Simulation summary

Formula, Space group, System, Theory, ΔE vs. R3 order [meV/atom]
rhombohedral GaAl3O6, "R-3, #148", R-3 order with 12% unlike pairs, PBE, 1.401
rhombohedral In3GaO6, "R32, #155", -, PBE, 18.72